DFT results

compound; symmetry; case; functional; remark; result
zincite (ZnO); -; Al replacing Zn adjacent to Ag replacing Zn, charge-state-specific ground-state geometry; HSE06 hybrid DFT; "it may have changed its form; not checked against measurements"; strain-induced shift in formation energy under -2% in-plane biaxial strain on (001), q = +1, EF = E_VBM 77 meV
monoclinic ZrO2; P21/c, #14; H interstitial adjacent to La replacing Zr, charge-state-specific ground-state geometry; HSE06 hybrid DFT; "it may have changed its form; not checked against measurements"; strain-induced shift in formation energy under -2% in-plane biaxial strain on (001), q = -2, EF = E_VBM 419 meV